DFT results

r2SCAN gives a (001)-oriented Hf3N4 surface [C2/m, no. 12] (10.8 Å film) an electron affinity of 3.39 eV.
HISS predicts that a (11-20)-oriented trigonal K2SiH6 surface (10.6 Å film) has an electron affinity of 1.89 eV.
r2SCAN gives the (110) surface of Fr2PdH6 [Fm-3m] (6.4 Å film) an electron affinity of 1.10 eV.
When ZrO2 (phase not stated) is measured, the electron affinity is 2.07 eV. r2SCAN+D3(BJ)-ATM predicts that the (110) surface of ZrO2 [Pca21] (3.6 Å film) has an electron affinity of 2.19 eV.
rev-vdW-DF2 predicts that a two-dimensional (2D) nanosheet of PbZnSe2 [P63mc, no. 186] (1 layer) (remark: doubtful) has an electron affinity of 2.89 eV.
mBEEF gives the (100) surface of Cd2HgTe3 [Pmn21] (9.2 Å film) an electron affinity of 4.21 eV.
PBEsol predicts that a (100)-oriented Na2LiPSe4 surface [I-4, no. 82] (3.6 Å film) has an electron affinity of 3.45 eV.
AM05 gives a (001)-oriented Na3NbSe4 surface [I-43m, no. 217] (14.7 Å film) an electron affinity of 4.23 eV.
TASK gives a sheet of CdAt2 [R-3m] (1 layer) an electron affinity of 3.09 eV.
HSE06 predicts that a (100)-oriented Ba2HgAsBi surface [Cmc21, no. 36] (9.5 Å film) has an electron affinity of 2.87 eV.
r2SCAN+D3(BJ) predicts that a two-dimensional (2D) nanosheet of TaWReS6 [Cm, no. 8] (2 layers) (remark: doubtful) has an electron affinity of 4.52 eV.
PBEsol predicts that a (010)-oriented HfGeO4 surface [P21212, no. 18] (10.0 Å film) has an electron affinity of 3.60 eV.